Calculations on lead on the gallium site (Pb_Ga) in monoclinic Na5GaGe2 [P2_1/m, No. 11] (substituted fraction x = 1/4) with r2SCAN+rVV10 (remark: doubtful: it includes the strain energy of another functional's geometry) yield a substitutional energy of 1.0 eV.
Calculations on a neutral lithium interstitial defect (Li_i) in tetragonal K3ZnF6 [I4/m, No. 87] (pure-element reservoirs, 30-atom supercell) with DFT (LDA) (remark: doubtful: it includes the strain energy of another functional's geometry) yield an energy of formation of -5.4 eV.